Relaxed structures from a DFT study of these cases:
- C on O's site with added H near the interface of amorphous HfO2 on amorphous InGa3Zn2O8
- C on O's site near the interface of amorphous HfO2 on amorphous InGa3Zn2O8

They can include metastable forms and reference structures, such as a clean host or a free molecule. Learned potentials proposed many of the starting structures, and made any amorphous part.

A periodic cell (CGa30HHf40In10O159Zn20, charge +3), relaxed in r2SCAN:
261
Lattice="11 0 0 0 11 0 0 0 25.96" pbc="T T T"
O 6.372 8.38 0.008
Ga 0.904 4.899 0.206
O 0.628 1.39 0.409
Ga 1.888 9.341 0.529
O 4.42 10.93 0.634
O 4.596 5.72 0.751
O 0.629 8.031 0.802
Zn 4.91 1.828 0.933
O 3.518 8.439 0.897
In 9.691 2.45 0.982
O 10.329 5.835 0.966
O 7.758 9.947 1.354
O 1.905 5.604 1.648
O 7.263 5.845 1.72
Zn 7.353 0.834 1.752
Zn 7.193 7.948 1.768
In 9.855 9.834 1.812
O 1.093 10.365 1.886
O 3.249 1.951 2.02
Ga 1.461 1.319 2.103
Zn 5.808 4.538 2.054
Ga 4.613 9.75 2.073
O 6.301 2.602 2.154
Zn 2.768 3.834 2.193
Ga 0.562 6.823 2.289
O 9.165 7.786 2.291
O 9.426 0.885 2.421
In 3.554 6.792 2.419
O 0.888 3.158 2.486
O 8.993 3.695 2.501
Ga 9.004 5.568 2.502
O 5.376 8.089 2.794
O 5.843 0.057 2.967
O 4.192 4.725 3.248
O 1.773 7.866 3.216
O 3.421 10.171 3.424
Zn 4.138 1.03 3.591
Zn 7.672 2.875 3.612
O 10.683 5.806 3.57
Ga 1.571 9.705 3.659
O 1.22 0.765 3.981
Ga 0.394 4.148 3.969
O 10.372 9.65 3.973
O 8.264 6.055 4.235
In 10.138 0.804 4.436
Ga 6.825 10.652 4.44
In 9.16 7.938 4.458
O 3.767 6.87 4.646
Ga 5.614 7.866 4.643
O 7.233 8.909 4.676
O 8.07 1.024 4.858
O 10.334 2.983 4.964
Ga 3.628 4.987 5.003
O 3.687 2.098 5.07
O 6.782 3.58 5.129
O 1.807 4.67 5.13
O 1.76 9.4 5.519
Ga 7.356 5.239 5.555
O 6.091 6.517 5.763
Ga 2.897 8.028 5.782
O 5.891 0.296 5.902
In 1.992 1.234 5.884
Zn 5.16 2.821 6.01
O 4.664 8.723 6.203
O 9.825 7.827 6.445
O 10.902 0.237 6.457
Zn 0.155 9.205 6.58
Ga 7.467 1.226 6.658
Ga 10.44 3.351 6.746
O 4.248 4.477 6.661
Zn 1.631 5.24 7.033
Ga 4.757 10.391 6.997
O 1.091 2.61 7.175
O 2.18 7.17 7.228
O 3.09 0.098 7.295
O 8.094 5.325 7.291
O 10.737 5.027 7.392
Zn 5.828 7.377 7.407
O 6.284 2.32 7.534
O 9.05 2.347 7.493
Ga 9.564 6.45 7.605
O 8.296 10.776 7.586
Ga 9.935 0.639 7.946
O 0.621 9.417 8.533
In 7.545 3.758 8.573
Ga 4.234 4.41 8.555
O 5.644 10.376 8.614
O 7.27 7.842 8.663
Ga 2.238 10.318 8.728
O 4.707 6.67 8.767
Ga 7.356 9.669 8.793
Zn 1.766 2.375 8.878
O 2.494 5.069 8.86
Ga 2.988 7.169 8.912
O 3.789 2.629 9.045
Zn 5.452 1.454 9.211
O 3.39 9.03 9.334
O 10.056 7.034 9.354
O 5.829 4.539 9.454
O 10.224 0.933 9.709
O 1.946 0.634 9.925
Ga 0.431 8.168 9.877
O 7.184 2.214 9.969
In 6.346 6.515 10.161
O 7.983 10.416 10.342
O 8.156 5.011 10.444
O 1.824 7.001 10.368
Ga 8.569 1.141 10.493
O 1.195 3.119 10.563
Ga 4.577 9.782 10.591
Ga 1.811 4.969 10.658
O 4.658 0.593 10.788
Ga 9.606 6.045 10.869
Zn 0.529 0.055 11.078
In 3.231 2.127 11.122
O 6.105 8.836 11.252
O 3.346 4.246 11.503
O 0.61 9.113 11.463
Zn 7.242 3.418 11.581
O 0.127 5.191 11.579
O 5.291 6.429 11.905
O 8.776 2.185 11.99
In 10.681 2.97 12.054
Ga 7.395 9.958 12.1
O 3.61 9.192 12.209
C 9.281 7.065 12.546
Ga 1.969 8.295 12.472
Ga 4.611 4.911 12.601
O 0.003 0.866 12.746
O 2.757 1.319 12.918
Zn 5.308 8.059 12.911
O 6.037 3.759 12.965
O 2.235 6.497 13.034
O 8.117 7.193 13.029
O 6.037 0.01 13.052
H 8.692 4.741 13.225
Zn 9.38 10.857 13.191
O 10.295 7.212 13.312
Zn 3.965 10.822 13.333
O 1.033 3.514 13.604
O 9.503 4.353 13.575
Hf 0.562 5.446 13.811
Hf 1.357 1.492 14.345
O 4.391 5.224 14.447
O 1.956 8.518 14.384
Hf 6.595 0.863 14.727
O 5.069 8.01 14.8
Hf 3.3 6.94 14.908
Zn 8.553 6.79 14.964
O 2.881 10.897 15.04
O 8.384 10.949 14.992
O 4.983 2.07 15.125
Hf 5.896 3.946 15.134
O 10.382 2.25 15.248
O 7.594 2.649 15.197
O 0.314 10.875 15.285
O 1.766 5.648 15.44
O 7.406 5.276 15.547
O 10.218 5.751 15.539
O 5.501 10.555 15.749
Hf 9.205 3.889 15.764
O 2.342 2.278 15.941
Hf 1.564 9.511 16.111
Hf 9.705 0.685 16.243
O 7.999 8.085 16.161
Hf 3.993 0.891 16.508
Hf 6.163 8.817 16.595
O 2.826 7.825 16.717
O 0.017 8.076 16.739
O 0.019 3.956 17.097
O 5.55 4.021 17.122
Hf 0.657 6.171 17.086
O 5.462 7.084 17.462
Hf 1.814 3.136 17.627
O 8.482 4.264 17.617
O 2.602 10.564 17.6
O 5.747 1.16 17.715
O 10.306 10.348 17.668
Hf 9.201 8.542 17.814
O 9.364 1.783 17.928
Hf 6.871 5.598 17.858
O 7.588 9.844 17.866
O 2.237 5.066 18.063
O 3.465 2.086 18.227
O 5.129 9.492 18.298
Hf 3.74 8.008 18.566
O 0.886 1.723 18.699
O 8.252 6.895 18.654
Hf 5.355 2.874 18.874
Hf 9.977 3.625 18.912
O 10.732 5.767 18.882
O 1.685 7.61 19.073
Hf 6.433 10.941 19.302
Hf 10.122 0.454 19.351
Hf 2.708 0.487 19.516
O 6.126 4.81 19.509
O 10.151 8.419 19.623
O 6.98 2.098 19.823
O 3.876 6.449 19.78
Hf 1.783 5.708 20.002
O 4.657 0.917 20.135
O 3.209 9.468 20.123
O 0.811 3.895 20.179
O 8.805 4.561 20.212
O 0.838 10.746 20.213
O 8.403 10.806 20.184
O 9.834 2.157 20.544
O 4.271 3.448 20.512
Hf 9.472 6.518 20.451
Hf 0.973 8.771 20.64
O 6.188 9.78 21.057
O 2.368 1.687 21.208
Hf 7.677 3.248 21.336
Hf 4.79 5.305 21.28
O 0.425 6.768 21.316
O 8.071 7.692 21.326
Hf 0.573 2.406 21.58
O 2.674 5.563 21.802
Hf 4.404 9.048 21.913
Hf 8.149 9.635 21.868
O 10.325 9.498 21.98
Hf 4.261 2.019 22.058
O 6.69 4.88 22.054
O 5.349 7.187 22.079
O 2.34 8.406 22.201
O 9.187 5.691 22.429
O 6.281 2.137 22.516
O 4.183 10.963 22.544
O 8.746 2.857 23.009
O 4.289 3.987 22.956
Hf 7.306 6.667 22.959
O 0.55 3.576 23.149
Hf 1.68 6.741 23.144
O 0.455 1.001 23.253
O 8.724 10.796 23.523
O 7.347 8.67 23.567
Hf 10.716 10.192 23.785
Hf 9.667 4.455 23.947
O 0.357 8.22 23.989
O 4.346 8.929 24.031
O 3.23 1.754 24.087
Hf 7.169 2.174 24.408
O 3.169 6.348 24.443
O 5.874 5.939 24.497
O 6.113 0.311 24.64
O 0.36 5.821 24.551
Hf 3.961 10.872 24.572
Hf 1.32 2.215 24.691
O 8.593 6.413 24.716
Hf 4.207 4.476 24.841
O 1.951 10.327 24.955
O 8.147 3.83 25.223
Hf 7.546 9.988 25.189
O 5.515 3.006 25.41
Hf 10.225 7.39 25.428
Hf 4.728 7.457 25.351
O 10.757 3.525 25.526
O 9.659 9.431 25.535
O 2.403 3.828 25.607
Zn 7.257 5.423 25.831
O 8.232 1.186 25.879

A periodic cell (CGa30HHf40In10O159Zn20, charge +3), relaxed in r2SCAN:
261
Lattice="11 0 0 0 11 0 0 0 25.96" pbc="T T T"
O 6.392 8.368 0.02
Ga 0.916 4.92 0.191
O 0.638 1.377 0.393
Ga 1.918 9.344 0.549
O 4.459 10.902 0.64
O 4.636 5.728 0.749
Zn 4.947 1.8 0.913
O 0.62 8.07 0.875
O 3.537 8.427 0.934
In 9.728 2.451 0.981
O 10.358 5.846 0.962
O 7.766 9.959 1.356
O 1.943 5.641 1.618
Zn 7.378 0.834 1.746
O 7.287 5.834 1.711
Zn 7.188 7.954 1.786
In 9.867 9.834 1.804
O 1.115 10.377 1.907
O 3.266 1.928 1.984
Zn 2.777 3.819 1.984
Zn 5.854 4.501 1.999
Ga 1.48 1.309 2.088
Ga 4.618 9.754 2.112
O 6.348 2.577 2.156
Ga 0.652 6.838 2.321
O 9.151 7.792 2.282
O 9.451 0.89 2.432
O 0.901 3.149 2.443
In 3.646 6.743 2.449
O 9.057 3.715 2.509
Ga 9.048 5.598 2.459
O 5.393 8.095 2.856
O 5.846 0.072 2.977
O 4.2 4.6 3.138
O 1.877 7.86 3.292
O 3.415 10.257 3.425
Zn 4.164 1.102 3.576
Zn 7.727 2.872 3.596
O 10.74 5.818 3.561
Ga 1.594 9.73 3.674
Ga 0.367 4.116 3.92
O 1.235 0.8 4.006
O 10.396 9.65 3.963
O 8.329 6.061 4.195
In 10.149 0.793 4.447
In 9.173 7.957 4.446
Ga 6.82 10.671 4.447
O 3.829 6.654 4.663
Ga 5.677 7.882 4.722
O 7.282 8.946 4.686
O 8.079 1.032 4.866
Ga 3.581 4.726 4.871
O 3.708 2.277 5.03
O 10.315 2.985 4.968
O 6.843 3.58 5.136
O 1.774 4.566 5.127
Ga 7.479 5.229 5.519
O 1.742 9.352 5.51
Ga 2.865 7.928 5.613
O 6.29 6.568 5.812
O 5.858 0.342 5.892
In 2.041 1.287 5.867
O 4.549 8.774 5.942
Zn 5.257 2.79 5.997
O 9.88 7.779 6.424
O 10.883 0.239 6.472
O 4.274 4.532 6.636
Zn 0.158 9.211 6.563
Ga 7.477 1.244 6.654
Ga 10.465 3.324 6.749
Ga 4.713 10.307 6.899
Zn 1.73 5.235 7.008
O 3.065 0.083 7.248
O 1.126 2.598 7.189
O 8.247 5.255 7.246
O 2.289 7.133 7.187
Zn 5.313 6.212 7.319
O 9.062 2.337 7.515
O 10.867 4.962 7.461
Ga 9.717 6.372 7.545
O 6.296 2.311 7.577
O 8.263 10.765 7.567
Ga 9.906 0.597 7.964
Ga 4.136 4.1 8.544
O 0.548 9.423 8.523
O 5.543 10.324 8.538
In 7.546 3.803 8.588
Ga 2.168 10.358 8.684
O 2.613 5.072 8.849
O 4.855 7.268 8.795
Ga 7.255 9.775 8.786
O 5.768 4.869 8.912
Ga 3.048 7.219 8.902
Zn 1.528 2.306 8.957
O 3.749 2.429 9.039
O 7.59 7.963 8.961
H 8.54 7.813 9.173
Zn 5.491 1.354 9.26
O 10.011 7.039 9.349
O 3.188 9.082 9.454
O 10.124 0.904 9.736
O 1.843 0.624 9.933
Ga 0.459 8.153 9.867
O 7.084 2.419 10.058
In 6.295 6.647 10.191
O 1.802 6.934 10.27
O 7.681 10.663 10.326
O 8.032 5.115 10.439
Ga 8.478 1.287 10.498
O 1.163 3.128 10.612
Ga 4.472 9.73 10.644
Ga 1.813 4.971 10.652
O 4.617 0.536 10.793
Ga 9.57 6.035 10.927
Zn 0.449 0.033 11.118
In 3.18 2.063 11.14
O 6.059 8.816 11.255
O 3.392 4.206 11.402
O 0.592 9.082 11.459
O 0.12 5.215 11.558
Zn 7.388 3.612 11.798
O 5.238 6.394 11.902
O 8.757 2.228 12.028
Ga 7.331 10.011 12.077
In 10.655 3.02 12.205
O 3.582 9.153 12.271
Ga 1.916 8.304 12.539
Ga 4.545 4.884 12.619
C 9.244 7.101 12.563
O 10.973 0.876 12.772
O 2.744 1.241 12.926
Zn 5.311 8.014 12.94
O 5.963 3.738 12.987
O 2.216 6.503 13.013
O 8.075 7.28 13.016
O 5.997 10.996 13.071
Zn 9.332 10.882 13.172
O 10.258 7.25 13.325
Zn 3.958 10.767 13.404
O 1.163 3.505 13.616
O 9.626 4.41 13.612
Hf 0.496 5.424 13.832
Hf 1.374 1.494 14.371
O 1.906 8.516 14.423
O 4.34 5.218 14.451
Hf 6.575 0.875 14.73
O 5.057 7.999 14.815
Zn 8.508 6.772 14.935
Hf 3.263 6.94 14.912
O 8.376 10.968 14.978
O 4.963 2.065 15.15
O 7.568 2.672 15.141
Hf 5.866 3.959 15.143
O 2.883 10.882 15.083
O 10.378 2.238 15.228
O 0.321 10.881 15.303
O 1.743 5.66 15.441
Hf 9.206 3.907 15.608
O 7.338 5.306 15.551
O 10.193 5.809 15.584
O 5.505 10.555 15.761
O 2.338 2.259 15.982
Hf 9.704 0.683 16.241
O 8.006 8.088 16.158
Hf 1.539 9.511 16.164
Hf 3.993 0.882 16.54
Hf 6.171 8.812 16.597
O 2.837 7.836 16.726
O 0.025 8.085 16.772
O 0.035 3.949 17.073
O 5.535 4.019 17.134
Hf 0.64 6.163 17.083
O 5.475 7.092 17.478
O 8.494 4.274 17.555
O 2.598 10.557 17.639
O 5.759 1.165 17.725
Hf 1.813 3.141 17.663
O 10.322 10.349 17.671
Hf 6.891 5.589 17.84
Hf 9.204 8.539 17.815
O 9.36 1.767 17.93
O 7.601 9.851 17.868
O 2.244 5.075 18.063
O 3.47 2.08 18.254
O 5.139 9.504 18.302
Hf 3.754 8.015 18.568
O 0.888 1.712 18.725
O 8.259 6.898 18.657
Hf 9.943 3.63 18.85
Hf 5.363 2.878 18.881
O 10.739 5.767 18.888
O 1.7 7.623 19.092
Hf 6.447 10.944 19.305
Hf 10.134 0.459 19.354
Hf 2.718 0.484 19.541
O 6.133 4.81 19.504
O 10.157 8.422 19.633
O 6.993 2.103 19.829
O 3.888 6.451 19.779
Hf 1.796 5.715 19.999
O 3.231 9.473 20.142
O 4.673 0.919 20.153
O 0.837 3.893 20.155
O 8.801 4.567 20.185
O 0.843 10.748 20.242
O 8.416 10.809 20.196
Hf 9.482 6.515 20.443
O 9.829 2.174 20.537
O 4.278 3.449 20.518
Hf 0.978 8.771 20.649
O 6.2 9.78 21.061
O 2.381 1.689 21.229
Hf 7.707 3.248 21.331
Hf 4.81 5.307 21.264
O 0.434 6.768 21.328
O 8.086 7.694 21.333
Hf 0.583 2.425 21.552
O 2.691 5.569 21.802
Hf 4.421 9.052 21.916
Hf 8.159 9.636 21.872
O 10.333 9.481 22.004
Hf 4.284 2.02 22.058
O 6.706 4.882 22.05
O 5.361 7.189 22.078
O 2.352 8.414 22.212
O 9.194 5.675 22.42
O 6.303 2.145 22.525
O 4.203 10.967 22.558
O 8.771 2.854 23.015
O 4.307 3.989 22.958
Hf 7.314 6.669 22.95
O 0.572 3.578 23.142
Hf 1.703 6.748 23.14
O 0.47 1.002 23.258
O 8.733 10.797 23.532
O 7.338 8.678 23.568
Hf 10.726 10.198 23.793
Hf 9.69 4.459 23.937
O 0.4 8.236 24.032
O 4.359 8.931 24.041
O 3.251 1.764 24.106
Hf 7.201 2.184 24.408
O 0.376 5.832 24.546
O 5.885 5.945 24.492
O 3.182 6.342 24.455
Hf 3.98 10.875 24.581
O 6.134 0.328 24.656
Hf 1.333 2.213 24.678
O 8.62 6.445 24.707
Hf 4.236 4.483 24.831
O 1.983 10.331 24.981
O 8.169 3.853 25.216
Hf 7.554 9.985 25.187
O 5.544 3.02 25.429
Hf 10.247 7.399 25.446
Hf 4.739 7.464 25.36
O 10.786 3.532 25.521
O 9.666 9.434 25.542
O 2.438 3.826 25.66
Zn 7.282 5.454 25.813
O 8.268 1.204 25.881

A periodic cell (CGa30HHf40In10O159Zn20, charge +3), relaxed in r2SCAN:
261
Lattice="11 0 0 0 11 0 0 0 25.96" pbc="T T T"
O 6.359 8.378 0.012
Ga 0.895 4.9 0.201
O 0.625 1.39 0.413
Ga 1.877 9.347 0.539
O 4.412 10.932 0.639
O 4.58 5.721 0.759
O 0.6 8.051 0.808
Zn 4.897 1.831 0.924
O 3.509 8.444 0.906
In 9.68 2.455 0.982
O 10.315 5.842 0.964
O 7.755 9.94 1.357
O 1.886 5.613 1.647
Zn 7.346 0.831 1.746
O 7.257 5.851 1.715
Zn 7.18 7.95 1.77
In 9.855 9.83 1.817
O 1.093 10.37 1.909
O 3.244 1.96 2.027
Zn 5.783 4.551 2.036
Ga 1.457 1.323 2.105
Ga 4.603 9.758 2.082
O 6.275 2.614 2.159
Zn 2.759 3.843 2.172
Ga 0.542 6.835 2.286
O 9.156 7.794 2.313
O 9.428 0.883 2.417
In 3.536 6.799 2.426
O 0.877 3.161 2.488
O 8.978 3.693 2.519
Ga 8.99 5.569 2.504
O 5.358 8.09 2.813
O 5.845 0.065 2.967
O 1.762 7.878 3.208
O 4.171 4.742 3.253
O 3.431 10.195 3.449
Zn 4.151 1.063 3.6
Zn 7.625 2.889 3.614
O 10.664 5.815 3.571
Ga 1.592 9.713 3.68
O 1.226 0.778 3.998
Ga 0.379 4.159 3.963
O 10.35 9.665 4.012
O 8.239 6.061 4.242
In 10.133 0.825 4.429
Ga 6.815 10.654 4.445
In 9.13 7.947 4.466
O 3.731 6.868 4.674
Ga 5.585 7.858 4.662
O 7.202 8.909 4.709
O 8.058 1.038 4.848
O 10.349 2.989 4.983
Ga 3.591 4.98 5.004
O 3.696 2.18 5.055
O 1.775 4.669 5.142
O 6.759 3.582 5.163
O 1.745 9.371 5.538
Ga 7.345 5.245 5.568
O 6.051 6.496 5.784
Ga 2.871 8.002 5.837
O 5.874 0.317 5.898
In 1.988 1.348 5.874
Zn 5.124 2.884 6.078
O 4.641 8.718 6.227
O 10.917 0.295 6.46
O 9.797 7.855 6.461
Zn 0.097 9.264 6.522
Ga 7.449 1.259 6.638
O 4.103 4.505 6.73
Ga 10.437 3.387 6.758
Ga 4.747 10.401 6.992
Zn 1.659 5.212 7.082
O 3.085 0.151 7.248
O 1.105 2.683 7.224
O 8.109 5.321 7.288
O 2.154 7.154 7.295
O 10.749 5.054 7.419
Zn 5.772 7.371 7.425
O 9.04 2.375 7.484
O 6.28 2.339 7.558
Ga 9.557 6.463 7.604
O 8.298 10.799 7.554
Ga 9.921 0.674 7.934
O 0.567 9.49 8.524
In 7.574 3.772 8.604
Ga 4.213 4.491 8.634
O 7.263 7.835 8.63
Ga 2.23 10.326 8.649
O 5.666 10.378 8.594
Ga 7.374 9.665 8.748
O 4.667 6.671 8.813
Zn 1.763 2.373 8.928
O 2.455 5.176 9.046
Ga 2.952 7.204 8.988
O 3.77 2.691 9.078
Zn 5.479 1.513 9.211
O 3.433 9.074 9.216
O 5.858 4.585 9.434
O 10.03 7.035 9.374
O 10.204 0.986 9.696
Ga 0.34 8.232 9.818
O 1.998 0.604 9.897
O 7.209 2.262 10.018
In 6.362 6.541 10.168
O 8.015 10.392 10.305
Ga 8.547 1.136 10.498
O 8.206 4.959 10.454
O 1.807 7.321 10.482
Ga 4.627 9.786 10.503
O 4.731 0.59 10.746
O 1.161 2.991 10.673
Ga 1.827 4.773 10.778
Ga 9.635 5.995 10.904
Zn 0.551 0.302 11.054
In 3.3 2.063 11.153
O 6.132 8.793 11.197
O 3.411 4.153 11.527
O 0.459 9.202 11.523
O 0.204 5.215 11.57
Zn 7.372 3.479 11.7
O 5.302 6.399 11.907
O 8.742 2.039 12.1
O 3.634 9.166 12.095
Ga 7.414 9.922 12.07
In 10.605 3.003 12.25
H 10.728 9.082 12.155
Ga 2.102 8.128 12.339
C 9.302 7.057 12.541
Ga 4.643 4.88 12.623
O 0.013 0.874 12.773
O 2.761 1.183 12.884
Zn 5.348 8.046 12.889
O 6.026 3.691 12.974
O 2.321 6.385 13
O 8.145 7.23 13.015
O 6.024 10.912 13.039
Zn 9.289 0.052 13.168
O 10.341 7.278 13.264
Zn 3.972 10.701 13.345
O 1.186 3.487 13.609
O 9.66 4.409 13.597
Hf 0.545 5.402 13.837
Hf 1.417 1.481 14.346
O 2.003 8.473 14.28
O 4.416 5.193 14.459
Hf 6.588 0.847 14.684
O 5.077 8.005 14.764
Zn 8.528 6.755 14.936
Hf 3.324 6.896 14.885
O 2.939 10.849 15.036
O 8.397 10.972 14.976
O 4.993 2.036 15.124
O 7.61 2.637 15.146
Hf 5.918 3.918 15.141
O 10.406 2.236 15.194
O 0.366 10.883 15.315
O 1.775 5.644 15.444
O 7.376 5.281 15.539
Hf 9.233 3.905 15.62
O 10.223 5.816 15.56
O 5.546 10.542 15.748
O 2.381 2.242 15.948
Hf 1.619 9.476 16.045
O 8.017 8.089 16.128
Hf 9.732 0.69 16.228
Hf 4.022 0.857 16.526
Hf 6.179 8.793 16.591
O 2.85 7.806 16.684
O 0.06 8.106 16.729
O 0.042 3.945 17.048
O 5.559 3.987 17.125
Hf 0.675 6.19 17.081
O 5.474 7.065 17.449
O 8.509 4.271 17.548
Hf 1.821 3.128 17.617
O 2.601 10.537 17.584
O 5.756 1.142 17.723
O 10.248 10.346 17.671
Hf 6.893 5.566 17.844
Hf 9.209 8.527 17.791
O 9.366 1.778 17.911
O 7.571 9.792 17.886
O 2.253 5.052 18.06
O 3.468 2.062 18.23
O 5.114 9.485 18.279
Hf 3.743 7.994 18.548
O 8.252 6.884 18.641
O 0.888 1.709 18.683
Hf 9.961 3.627 18.846
Hf 5.353 2.857 18.879
O 10.736 5.755 18.86
O 1.688 7.589 19.049
Hf 10.11 0.456 19.344
Hf 6.428 10.918 19.302
Hf 2.696 0.471 19.503
O 6.126 4.789 19.503
O 10.154 8.396 19.609
O 6.978 2.082 19.826
O 3.884 6.447 19.778
Hf 1.788 5.692 19.991
O 4.651 0.9 20.138
O 3.202 9.451 20.114
O 0.817 3.885 20.16
O 8.794 4.553 20.171
O 0.827 10.729 20.193
O 8.396 10.797 20.184
Hf 9.47 6.503 20.429
O 9.824 2.164 20.529
O 4.259 3.437 20.508
Hf 0.97 8.755 20.618
O 6.18 9.759 21.055
O 2.356 1.669 21.202
Hf 7.691 3.24 21.32
Hf 4.794 5.292 21.267
O 0.424 6.754 21.303
O 8.077 7.68 21.323
Hf 0.567 2.413 21.56
O 2.675 5.556 21.795
Hf 4.395 9.034 21.907
Hf 8.145 9.624 21.863
Hf 4.256 2.004 22.047
O 6.69 4.869 22.049
O 10.319 9.49 21.971
O 5.346 7.175 22.081
O 2.333 8.396 22.192
O 9.184 5.663 22.411
O 6.277 2.132 22.51
O 4.176 10.95 22.544
Hf 7.301 6.656 22.947
O 8.742 2.844 23.008
O 4.284 3.975 22.95
O 0.545 3.571 23.143
Hf 1.676 6.732 23.13
O 0.447 0.998 23.25
O 8.714 10.79 23.519
O 7.342 8.66 23.566
Hf 10.706 10.189 23.773
Hf 9.664 4.445 23.936
O 0.355 8.217 23.983
O 4.336 8.919 24.031
O 3.224 1.747 24.087
Hf 7.161 2.169 24.399
O 3.161 6.341 24.44
O 0.356 5.818 24.546
O 5.866 5.933 24.502
O 6.106 0.306 24.641
Hf 3.955 10.864 24.57
Hf 1.313 2.207 24.686
O 8.591 6.406 24.701
Hf 4.199 4.471 24.828
O 1.946 10.326 24.962
O 8.143 3.824 25.221
Hf 7.539 9.979 25.184
O 5.51 3.005 25.407
Hf 10.219 7.389 25.413
Hf 4.717 7.45 25.352
O 10.751 3.523 25.527
O 9.648 9.426 25.528
O 2.398 3.824 25.613
Zn 7.259 5.42 25.824
O 8.22 1.187 25.885
